Simulation summary

α-cristobalite SiO2(101) with 4.9 single silanols per nm², band of the bend of OH bonded to Si (the higher in wavenumber of 2 such; one mode per cell) at the reacting site before the step Zn-O-H* + HfCl4 → Zn-O-HfCl3* + HCl (earlier: ZnMe2 binds at O-H and loses Me as CH4, then H2O replaces the grafted group's Me with OH, releasing CH4), 1.6 nm² cell by rev-vdW-DF2 (remark: not checked against measurements) → infrared intensity (per cell, field normal to the surface) 15 km/mol
Si(100)-(2×1) with coadsorbed OH and H (one pair per dimer, all OH along one edge of the dimer row), band of the Si-H stretch of SiH bonded to three Si (one mode per cell) at the reacting site before the step O-H* + O-HfCl3* → (O)2HfCl2* + HCl (earlier: HfCl4 binds at O-H and loses Cl as HCl), 1.2 nm² supercell by r2SCAN+rVV10 (remark: not checked against measurements) → infrared intensity (per cell, field normal to the surface) 7.2 km/mol
a-InGaZnO4 with 6.9 surface OH sites per nm², band of the Al-Cl stretch of Cl bonded to Al (one mode per cell) at the reacting site after the step O-AlCl2* + H2O → O-AlCl(OH)* + HCl (earlier: AlCl3 monomer binds at O-H and loses Cl as HCl), 1.2 nm² supercell by r2SCAN+rVV10 (remark: not checked against measurements; one small patch, and a learned potential made the glass; noisy force constants; the product may have lower forms) → infrared intensity (per cell, field normal to the surface) 15 km/mol
β-Si3N4(0001) with 6.0 NH2/nm² and 6.0 NH/nm², band of the twist of NH2 bonded to two Si (mixed with the Mo-N stretch of N bonded to Mo and Si; one mode per cell) at the reacting site before the step N-MoF5* + NH3 → N-MoF4(NH2)* + HF (earlier: MoF6 binds at N-H and loses F as HF; one surface proton had also moved), 1.5 nm² supercell by GGA-PBEsol (remark: not checked against measurements; rough, from few k-points) → infrared intensity (per cell, summed over both in-plane directions) 160 km/mol